First-principles data

formula; system; theory; remark; result
F/α-cristobalite SiO2(101) at a coverage of 4.9 nm⁻²; "etch step (*O)SiF3 + HF(g) + NH3(g) → *OH + NH3(g) + SiF4(g) (HF breaking the last Si-O back bond, with NH3 as the proton's relay; once the site has reacted with 2 HF), simulation cell of 1.63 nm²"; transition-state theory on HSE06-D3(BJ)//r2SCAN+rVV10 with a CCSD(T) cluster correction; "r2SCAN+rVV10 missed its lab check on barriers; a barrierless path may exist; a higher saddle may lie on the way; the products lie above the transition state; the saddle covers only a later part of the step"; "log10(k/s⁻¹) for barrier crossing from the start of the reaction path at 25 °C 5.4; log10(k/s⁻¹) for barrier crossing from the start of the reaction path at 250 °C 8.7; log10(k/s⁻¹) for barrier crossing from the start of the reaction path at 600 °C 10.4"
β-Si3N4(0001) with 6.0 NH2 and 6.0 NH per nm²; etch step (*N)2(*NH)SiH + HF(g) + H2O(g) → (*N)2(*NH)SiF + H2(g) + H2O(g) (HF replacing H, with H2O as the proton's relay), 1.50 nm² cell; transition-state theory on HSE06-D3(BJ)//r2SCAN+rVV10 with a CCSD(T) cluster correction; "r2SCAN+rVV10 missed its lab check on barriers; a higher saddle may lie on the way"; "log10 of the rate constant in s⁻¹ for reaction from the adsorbed state at 25 °C -27.9; log10 of the rate constant in s⁻¹ for reaction from the adsorbed state at 250 °C -10.4; log10 of the rate constant in s⁻¹ for reaction from the adsorbed state at 600 °C -1.1"